Computed values

## cubic boron arsenide (F-43m, cubic), indium on the boron site
DD-RSH-CAM results
remark: this charge state isn't settled
distance from the In atom to its nearest neighbour, As (charge +1): 2.38 Å
displacement of the In atom from the lattice site (charge +1): 0.06 Å